We ran transition-state theory on optB88-vdW//r2SCAN+rVV10 (no better than guessing on published processes) on the initial uptake of bis(ethylcyclopentadienyl)ruthenium after the inhibitor chlorotrimethylsilane (100 Pa; a layer with a one-molecule gap in each cell wherever it stays) on bare (100)-oriented TiN relative to amorphous Si3N4 with surface group densities of 4.3 nm⁻² for NH2 and 4.3 nm⁻² for NH (precursor partial pressure 10 Pa) (remark: r2SCAN+rVV10 missed its lab check on sticking probabilities; first steps on ideal surfaces, not a film's selectivity; one patch of a glass that a learned potential made; the limits are for a further step that takes 1 s or no time; the slab has a lower form; this approach missed its lab check on selectivity) and found that its lower bound on log₁₀(r_TiN(100)/r_Si3N4) at 250 °C is 11.6, its lower bound on log₁₀(r_TiN(100)/r_Si3N4) at 350 °C is 9.8, its upper estimate of the log10 relative uptake rate, TiN (100) versus Si3N4, at 250 °C is 13.9 and its upper estimate of the log10 relative uptake rate, TiN (100) versus Si3N4, at 350 °C is 11.8.